Ni(PF3)4 adsorbed on Al/Ni-terminated NiAl(110) / r²SCAN+rVV10//rev-vdW-DF2 (remark: the same calculation in rev-vdW-DF2 missed its lab check on binding energies) / ΔG of adsorption at 200 °C and a pressure of 10 Pa, harmonic adsorbate model: 0.80 eV / ΔG of adsorption at 300 °C and a pressure of 10 Pa, harmonic adsorbate model: 1.06 eV / ΔG of adsorption at 400 °C and a pressure of 10 Pa, harmonic adsorbate model: 1.32 eV
perovskite SrZrO3 with 1 Zr vacancy and 2 O vacancies in 8 formula units, lowest arrangement found, stress-free, space group P1, pseudocubic axes a ≤ b ≤ c / DFT-LDA (remark: the same calculation in r2SCAN+rVV10 missed its lab check; the perovskite cell is partly reconstructed) / soft-mode wavenumber along a: 234 1/cm / soft-mode frequency (E ∥ b): 226 1/cm / frequency of the c-polarised soft phonon: 212 1/cm / relative contribution of the soft mode to the lattice dielectric constant along a: 0.10 / soft-mode fraction of the ionic dielectric constant along b: 0.12 / fraction of the c-axis ionic permittivity due to the soft mode: 0.09
amorphous-phase InGaZnO₄, Zn atom (neighbours O at 1.94, 2.01 and 2.03 Å; H at 1.77 Å; nearest metal Zn at 3.10 Å; 1.77 Å from the defect) at an O vacancy holding one H (charge 0; as H on metal; the missing O was bonded to 1 Ga and 3 Zn; nearest metals Zn at 1.7 Å, Zn at 1.9 Å, Ga at 2.1 Å, Zn at 2.2 Å and In at 3.4 Å) / HSE06 on r²SCAN geometries (remark: a learned potential made the glass; it may ionize in a larger cell; this form is never the stable one in HSE06) / atomic s spin population ρs in the PAW sphere: 0.006 electrons / α minus β p-electron population in the atom's PAW sphere: 0.009 electrons / net spin of d character in the atom's projector augmented-wave sphere: 0.008 electrons
amorphous oxide of In and Zn in the atomic ratio 1:5, O atom (neighbours Zn at 1.96 Å (which has 4 O), Zn at 1.97 Å (4 O), Zn at 2.08 Å (4 O), Zn at 2.18 Å (3 O); 2.72 Å from the defect) at an O vacancy (charge 0; the missing O was bonded to 4 Zn; nearest metals Zn at 1.4 Å, Zn at 1.7 Å, Zn at 2.1 Å, Zn at 2.5 Å and Zn at 3.6 Å) / LAK with a full core hole on r²SCAN geometries (remark: such values missed their lab check; a learned potential made the glass) / O K-edge XANES onset shift (same atom, with defect minus without): 0.04 eV / O K-edge NEXAFS centroid shift referenced to the same atom without the defect: -0.24 eV